Computed values

Calculations on SiO2 (space group P6322) with r2SCAN meta-GGA yield an electron effective mass of 0.57 electron masses. When SiO2 (amorphous) is measured, the electron mass is 0.5 m_e (film, tunnelling effective mass, thermally grown thin oxide, Fowler-Nordheim tunnelling).
With r2SCAN+D3(BJ), we obtain for C16H10ZnN4O2 (space group P-1) (remark: doubtful) an electron effective mass of 6.34 electron masses.
With r2SCAN+D3(BJ), we obtain for HfPtS4 (space group C2/m) an electron effective mass of 0.40 electron masses.
Calculations on FrCsMnF5 (space group Pmmm) with HSE06 hybrid DFT (remark: doubtful) yield an electron effective mass of 6.52 electron masses.